Simulation summary

GGA-PBEsol predicts that hexagonal Ba3NP in No. 194 has a mean electron effective mass of 0.31 m_e.
DD-r2SCANH predicts that tetragonal Ca3O4Pt in No. 139 has a calculated smallest direct gap of 4.574 eV.
HSEsol gives tetragonal Al4Cu5Ta in No. 123 a calculated band gap of 0.0 eV.
r²SCAN gives LuTaN2 in P63/mmc a density of 13.80 g/cm³, a mean distance to the nearest neighbour of 2.249 Å, a lattice constant a of 3.131 Å, a lattice constant c of 10.88 Å and a mean distance from the Lu site to its 6 nearest neighbours of 2.289 Å.
M06-HF predicts that trigonal Ag2BiGaO4 in No. 164 has a calculated smallest direct gap of 9.004 eV.
MS2 gives CsKBrI in R3m (+2% uniaxial strain along [0001]) a volume of 47 Å³/atom.
HSE06 gives monoclinic AuKO2 in No. 12 a mean distance from the K site to its 6 nearest neighbours of 2.751 Å.
GGA-PBEsol predicts that hexagonal MoNbPt6 in No. 187 has a density of states within about 0.4 eV of the Fermi level of 0.678 states/eV per atom, a shear modulus (Hill average) of 111.8 GPa, a Young's modulus (Hill average) of 297.1 GPa, a highest zone-centre vibration of the computed cell of 201.3 cm⁻¹, an energy of mixing from MoPt3 and NbPt3 in the P63/mmc structure of -2.424 meV/atom and a Poisson's ratio (Hill average) of 0.329.
LDA gives triclinic F2INbO4 in No. 1 (remark: doubtful: it includes the strain energy of another functional's geometry) an energy of mixing from IO2F and NbO2F in the Cc structure of -3.103 meV/atom.
r²SCAN predicts that tetragonal Ag2In4Zr in No. 123 has a density of 8.257 g/cm³, a mean distance to the nearest neighbour of 2.889 Å, a lattice constant a of 4.672 Å, a lattice constant c of 7.059 Å and a mean distance from the Zr site to its 14 nearest neighbours of 3.179 Å.
HSE06 gives monoclinic ordered Si0.5Ge2.5N4 in No. 9 a volume of 12 Å³/atom.
MS0 gives monoclinic CdMgS3Zn in No. 8 a formation energy of -1.0 eV/atom.